First-principles data

clean tungsten (110) surface, reaction Hf(NO3)4 → HfN4O12* (with its ring open) at a full inhibitor layer of acetylacetone (enol) (bound by Hacac → C5H7O2* + ½ H2; 2.7 per nm²), 1.48 nm² surface unit cell, gas-phase pressure of 10 Pa by transition-state theory on rev-vdW-DF2//r2SCAN+rVV10 (remark: not checked against measurements; an upper limit; other bonds change too; with estimated vibrations) => log10 of the net rate per site in s⁻¹, ignoring competing reactions (150 °C) 4.1, log10 of the net rate per site in s⁻¹, ignoring competing reactions (250 °C) 4.0, log10 of the net rate per site in s⁻¹, ignoring competing reactions (350 °C) 4.0
a-SiO2 with a surface OH coverage of 4.1 per nm², reaction O-[C4H12NSi]* + Hf(OiPr)4 → O-Hf(OiPr)3* + [C4H12NSi]OiPr (Hf(OiPr)4 = tetraisopropoxohafnium) at a full inhibitor layer of bis(dimethylamino)dimethylsilane (bound by SiMe2(NMe2)2 + H* → SiC4H12N* + C2H7N; 2.1 per nm²), less one molecule per cell,, 1.45 nm² surface unit cell, gas-phase pressure of 10 Pa by transition-state theory on optB88-vdW//r2SCAN+rVV10 (remark: not checked against measurements; an unconfirmed saddle; crowded by its periodic images; one patch of a glass that a learned potential made; the reference layer relaxed to a lower form; the slab has a lower form; with estimated vibrations) => log10 of the net rate per site in s⁻¹, ignoring competing reactions (150 °C) -8.7, log10 of the net rate per site in s⁻¹, ignoring competing reactions (250 °C) -6.1, log10 of the net rate per site in s⁻¹, ignoring competing reactions (350 °C) -5.8
amorphous WO3 with an OH density of 4.1 nm⁻², as a model of native W oxide, reaction Ru(tmm)(CO)3 → Ru(tmm)(CO)2* + CO (Ru(tmm)(CO)3 = tricarbonyl(trimethylenemethane)ruthenium) at a full inhibitor layer of acetic acid (bound by AcOH + OH* → C2H3O2* + H2O; 3.4 per nm²), less one molecule per cell,, 1.46 nm² surface unit cell, gas-phase pressure of 10 Pa by transition-state theory on r2SCAN+rVV10 (remark: not checked against measurements; from a constrained structure, not a true saddle; one patch of a glass that a learned potential made; the separated products may be too high; with estimated vibrations) => log10 of the net rate per site in s⁻¹, ignoring competing reactions (150 °C) -13.1, log10 of the net rate per site in s⁻¹, ignoring competing reactions (250 °C) -10.8, log10 of the net rate per site in s⁻¹, ignoring competing reactions (350 °C) -9.1
a-HfO2 with a surface OH coverage of 6.7 per nm², reaction Hf(NMe2)4 → HfC8H24N4(H)* (in which the surface's O-H bond parts, with what it took from the surface in brackets; Hf(NMe2)4 = tetrakis(dimethylamido)hafnium) at a full inhibitor layer of pivalic acid (bound by tBuCOOH + OH* → C5H9O2* + H2O; 3.3 per nm²), less one molecule per cell,, 1.19 nm² surface unit cell, gas-phase pressure of 10 Pa by transition-state theory on optB88-vdW//r2SCAN+rVV10 (remark: not checked against measurements; a product has no bond to the surface, and might desorb; an unconfirmed saddle; one patch of a glass that a learned potential made; the product can fall back, so it assumes a further step that takes 1 s; with estimated vibrations) => log10 of the net rate per site in s⁻¹, ignoring competing reactions (150 °C) -10.6, log10 of the net rate per site in s⁻¹, ignoring competing reactions (250 °C) -12.3, log10 of the net rate per site in s⁻¹, ignoring competing reactions (350 °C) -13.7
clean molybdenum (110) surface, reaction Ru(tmm)(CO)3 → Ru(tmm)(CO)2* + CO* (Ru(tmm)(CO)3 = tricarbonyl(trimethylenemethane)ruthenium) at a full inhibitor layer of pyridine (bound by pyridine → C5H4N* + ½ H2; 4.6 per nm²), 1.54 nm² surface unit cell, gas-phase pressure of 10 Pa by transition-state theory on r2SCAN+rVV10 (remark: not checked against measurements; from a constrained structure, not a true saddle; the final products' energy is unknown; with estimated vibrations) => log10 of the net rate per site in s⁻¹, ignoring competing reactions (150 °C) -33.1, log10 of the net rate per site in s⁻¹, ignoring competing reactions (250 °C) -27.3, log10 of the net rate per site in s⁻¹, ignoring competing reactions (350 °C) -23.4
a-Al2O3 with a surface OH coverage of 7.2 per nm², reaction HfCpCl3 → Hf(C5H5)Cl2* + Cl* (with one of the surface's OH pulled off it and onto the Hf in the product's settled form; HfCpCl3 = trichloro(cyclopentadienyl)hafnium), 1.11 nm² surface unit cell, gas-phase pressure of 10 Pa by transition-state theory on r2SCAN+rVV10 (remark: this method missed its lab check on sticking probabilities; includes a surface proton's move; one patch of a glass that a learned potential made; other bonds change too; the product can fall back, so it assumes a further step that takes 1 s; the saddle may be that of another motion; the slab has a lower form) => log10 of the net rate per site in s⁻¹, ignoring competing reactions (150 °C) -5.1, log10 of the net rate per site in s⁻¹, ignoring competing reactions (250 °C) -4.1, log10 of the net rate per site in s⁻¹, ignoring competing reactions (350 °C) -4.3, log10 of the net rate per site in s⁻¹, ignoring competing reactions (450 °C) -5.8
amorphous Si3N4 with 4.3 NH2 and 4.3 NH per nm², reaction N-H* + SiMe3(OMe) → N-SiMe3* + MeOH (SiMe3(OMe) = methoxytrimethylsilane), 1.16 nm² cell, gas at 10 Pa by transition-state theory on r2SCAN+rVV10 (remark: this method missed its lab check on sticking probabilities; a higher saddle may lie on the way; its edge-sharing tetrahedra may be unusually reactive; one patch of a glass that a learned potential made; the slab has a lower form) => log10 of the net rate per site in s⁻¹, ignoring competing reactions (150 °C) -11.7, log10 of the net rate per site in s⁻¹, ignoring competing reactions (250 °C) -10.1, log10 of the net rate per site in s⁻¹, ignoring competing reactions (350 °C) -8.9, log10 of the net rate per site in s⁻¹, ignoring competing reactions (450 °C) -8.1
a-TiO2 with a surface OH coverage of 4.1 per nm², reaction O-H* + Ru(C6H6)(chd) → O-Ru(C6H6)(chd·H)* (Ru(C6H6)(chd) = (benzene)(1,3-cyclohexadiene)ruthenium), 1.46 nm² surface unit cell, gas-phase pressure of 10 Pa by transition-state theory on rev-vdW-DF2//r2SCAN+rVV10 (remark: this method missed its lab check on sticking probabilities; a lower path may exist; one patch of a glass that a learned potential made; the product can fall back, so it assumes a further step that takes 1 s) => log10 of the net rate per site in s⁻¹, ignoring competing reactions (150 °C) -2.1, log10 of the net rate per site in s⁻¹, ignoring competing reactions (250 °C) -4.7, log10 of the net rate per site in s⁻¹, ignoring competing reactions (350 °C) -6.4, log10 of the net rate per site in s⁻¹, ignoring competing reactions (450 °C) -7.7
clean ruthenium (0001) surface, reaction MoCp2H2 → MoH(C5H5)2* + H* (MoCp2H2 = bis(cyclopentadienyl)dihydridomolybdenum), 1.01 nm² surface unit cell, gas-phase pressure of 10 Pa by transition-state theory on rev-vdW-DF2//r2SCAN+rVV10 (remark: this method missed its lab check on sticking probabilities; a higher saddle may lie on the way; a lower path may exist; a structure isn't fully relaxed; assumes that the H is carried off; crowded by its periodic images; the adsorbed molecule has a nearly broken bond; with estimated vibrations) => log10 of the net rate per site in s⁻¹, ignoring competing reactions (150 °C) -5.6, log10 of the net rate per site in s⁻¹, ignoring competing reactions (250 °C) -2.0, log10 of the net rate per site in s⁻¹, ignoring competing reactions (350 °C) 0.4, log10 of the net rate per site in s⁻¹, ignoring competing reactions (450 °C) 2.2
bare TiN(100), reaction Mo(NtBu)2(NMe2)2 → Mo(NtBu)2(NMe2)* + NMe2* (Mo(NtBu)2(NMe2)2 = bis(tert-butylimido)bis(dimethylamido)molybdenum) at a full inhibitor layer of acetylacetone (enol) (bound by Hacac → C5H7O2* + ½ H2; 3.4 per nm²), less one molecule per cell,, 1.78 nm² cell, gas at 10 Pa by transition-state theory on rev-vdW-DF2//r2SCAN+rVV10 (remark: not checked against measurements; a product has no bond to the surface, and might desorb; an unconfirmed saddle; with estimated vibrations) => log10 of the net rate per site in s⁻¹, ignoring competing reactions (150 °C) -30.6, log10 of the net rate per site in s⁻¹, ignoring competing reactions (250 °C) -26.1, log10 of the net rate per site in s⁻¹, ignoring competing reactions (350 °C) -23.1
hydroxylated m-ZrO2(-111) surface (4.5 bridging OH/nm²), reaction [C5H13O2Si]* + Hf(NMe2)4 → NMe2* + [C5H13O2Si]Hf(NMe2)3* (Hf(NMe2)4 = tetrakis(dimethylamido)hafnium) at a full inhibitor layer of trimethoxy(propyl)silane (bound by Si(nPr)(OMe)3 + H* → SiC5H13O2* + CH4O; 2.3 per nm²), 1.33 nm² surface unit cell, gas-phase pressure of 10 Pa by transition-state theory on rev-vdW-DF2//r2SCAN+rVV10 (remark: not checked against measurements; from a constrained structure, not a true saddle; the final products' energy is unknown; with estimated vibrations) => log10 of the net rate per site in s⁻¹, ignoring competing reactions (150 °C) -52.5, log10 of the net rate per site in s⁻¹, ignoring competing reactions (250 °C) -44.0, log10 of the net rate per site in s⁻¹, ignoring competing reactions (350 °C) -38.2
clean platinum (111) surface, reaction MoCl5 → MoCl4* + Cl* at a full inhibitor layer of (dimethylamino)trimethylsilane (bound by SiMe3(NMe2) → SiC5H14N* + ½ H2; 1.8 per nm²), less one molecule per cell,, 1.67 nm² surface unit cell, gas-phase pressure of 10 Pa by transition-state theory on rev-vdW-DF2//r2SCAN+rVV10 (remark: not checked against measurements; an unconfirmed saddle; its electronic state is in doubt; the product can fall back, so it assumes a further step that takes 1 s; with estimated vibrations) => log10 of the net rate per site in s⁻¹, ignoring competing reactions (250 °C) -0.1, log10 of the net rate per site in s⁻¹, ignoring competing reactions (400 °C) 0.1, log10 of the net rate per site in s⁻¹, ignoring competing reactions (550 °C) 0.2
Si(100)-(2×1):H with one H per dimer atom, reaction SiHCl3 → SiHCl2* + Cl* (opening one of the surface's Si-Si bonds), 1.18 nm² surface unit cell, gas-phase pressure of 10 Pa by transition-state theory on r2SCAN+rVV10 (remark: this method missed its lab check on sticking probabilities; a lower path may exist; with estimated vibrations) => log10 of the net rate per site in s⁻¹, ignoring competing reactions (150 °C) -26.1, log10 of the net rate per site in s⁻¹, ignoring competing reactions (250 °C) -21.0, log10 of the net rate per site in s⁻¹, ignoring competing reactions (350 °C) -17.5, log10 of the net rate per site in s⁻¹, ignoring competing reactions (450 °C) -15.0
model native oxide of Cu: Cu2O(100), bridging OH coverage 5.6 per nm², reaction [C5H7O2]* + HfCl4 → Cl* + [C5H7O2]HfCl3* at a full inhibitor layer of acetylacetone (enol) (bound by Hacac + OH* → C5H7O2* + H2O; 2.8 per nm²), 1.43 nm² surface unit cell, gas-phase pressure of 10 Pa by transition-state theory on optB88-vdW//r2SCAN+rVV10 (remark: not checked against measurements; a product has no bond to the surface, and might desorb; from a constrained structure, not a true saddle; other bonds change too; the product can fall back, so it assumes a further step that takes 1 s; with estimated vibrations) => log10 of the net rate per site in s⁻¹, ignoring competing reactions (150 °C) -0.5, log10 of the net rate per site in s⁻¹, ignoring competing reactions (250 °C) -2.2, log10 of the net rate per site in s⁻¹, ignoring competing reactions (350 °C) -3.8
bare Cu(111), reaction Hf(OtBu)4 → Hf(OtBu)3* + OtBu* (Hf(OtBu)4 = tetrakis(tert-butoxo)hafnium) at a full inhibitor layer of 3-hexyne (bound by hexyne → C6H9* + ½ H2; 2.7 per nm²), less one molecule per cell,, 1.48 nm² cell, gas at 10 Pa by transition-state theory on optB88-vdW//r2SCAN+rVV10 (remark: not checked against measurements; the inhibitors move aside, over an unknown barrier; with estimated vibrations) => log10 of the net rate per site in s⁻¹, ignoring competing reactions (150 °C) -14.8, log10 of the net rate per site in s⁻¹, ignoring competing reactions (250 °C) -14.9, log10 of the net rate per site in s⁻¹, ignoring competing reactions (350 °C) -15.0